With r2SCAN, we obtain for Rb3NpF6 in P21/c an electron m* at 7° relative to the a–b plane normal of 0.51 mₑ, a me* (7° from [100]) of 0.54 mₑ and an electron effective mass me* along the b direction of 0.55 mₑ. With r²SCAN+rVV10, we obtain for Na3TlAt4 in Cmmm an electron effective mass along [001] of 0.31 mₑ, an electron effective mass me* along the b direction of 0.52 mₑ and an effective mass of electrons along the crystallographic a axis of 0.61 mₑ. Calculations on CeAsO4 in I41/amd with r²SCAN+U yield a me* in the ab plane of 19 mₑ and an electron effective mass along [001] of 5.0 mₑ. Calculations on Li2AgBi3Se6 in C2/m with r2SCAN yield an electron effective mass me* along the b direction of 0.15 mₑ, an electron effective mass along a direction 24° from [101] of 0.16 mₑ and an electron effective mass along a direction 17° from [10−1] of 0.80 mₑ. Calculations on tetragonal BaSnF4 with r²SCAN+rVV10 yield a me* in the ab plane of 0.45 mₑ and an electron effective mass along [001] of 19 mₑ. With r²SCAN+U, we obtain for CaTi2O4 in Pmmn an effective mass of electrons along the crystallographic a axis of 1.1 mₑ, an electron effective mass along [001] of 46 mₑ and an electron effective mass me* along the b direction of 49 mₑ. Calculations on ilmenite-type TlSbO3 in R-3 with r²SCAN+rVV10 yield a me* in the ab plane of 2.4 mₑ and an electron effective mass along [001] of 1.1 mₑ. Calculations on C12H11ClN4O in P-1 with r²SCAN+rVV10 yield a me* at 9° from the (100) plane normal of 3.4 mₑ and a conduction-band effective mass at 6° to the b direction of 9.8 mₑ. With r2SCAN, we obtain for VSe in P63/mmc a me* in the ab plane of 6.8 mₑ and an electron effective mass along [001] of 0.61 mₑ. Calculations on K2Cr2AsSe6 in C2/m with r²SCAN+rVV10 yield a me* at 6° from the (100) plane normal of 2.2 mₑ, an electron effective mass me* along the b direction of 2.5 mₑ and a me* (6° from [001]) of 4.9 mₑ. Calculations on Co2GeO3 in P-1 with r²SCAN+U yield an electron effective mass along a direction 18° from [1−1−1] of 1.2 mₑ, a me* at 16° from the (100) plane normal of 1.9 mₑ and an electron effective mass along a direction 15° from [01−1] of 17 mₑ. With r²SCAN+rVV10, we obtain for Li4PrEr3Te8 in R-3m a me* in the ab plane of 0.39 mₑ and an electron effective mass along [001] of 0.54 mₑ.